Calculated properties

monoclinic V2CrTe2Se4 (space group Pc); r2SCAN+rVV10; formation energy -0.60 eV per atom
monoclinic VSbO2 (space group C2/m); r2SCAN+U; formation energy -1.71 eV per atom
trigonal Ni7Co2 (space group P-31m); r²SCAN; formation energy 0.00 eV per atom
trigonal ordered Rb0.5Li0.5InI4 (space group P-3); r2SCAN+rVV10; formation energy -0.93 eV per atom
orthorhombic GaPd4 (space group Fdd2); r²SCAN; formation energy -0.34 eV per atom
hexagonal GaCuPdMg3Y3 (space group P-6); r²SCAN; formation energy -0.49 eV per atom
Sc6Fe2Cu (space group Immm); r²SCAN; formation energy -0.03 eV per atom
FeTa2S6 (space group Cm); r2SCAN+rVV10; formation energy -0.95 eV per atom
triclinic CoCe6Br10 (space group P-1); r2SCAN+rVV10; formation energy -1.75 eV per atom
rhombohedral Co17Sc2 (space group R-3m); r²SCAN; formation energy -0.07 eV per atom
trigonal SnScRbCl6 (space group P312); r2SCAN+rVV10; formation energy -2.03 eV per atom
BaGePoO6 (space group P-6c2); r²SCAN; formation energy -1.72 eV per atom